| formula | symmetry | theory | theoretical G₀W₀ quasiparticle gap (excitonic effects neglected) [eV] |
|---|---|---|---|
| Rb2AgInBr6 | I4/m | G0W0@r2SCAN, before the exciton | 2.27 |
| orthorhombic lithium thiogallate | - | G0W0@r2SCAN, before the exciton | 4.91 |
| BeCl3IK2 | P2_1, monoclinic | G0W0@r2SCAN, before the exciton | 7.32 |
| double perovskite barium lutetium tantalate | - | G0W0@r2SCAN, before the exciton | 5.56 |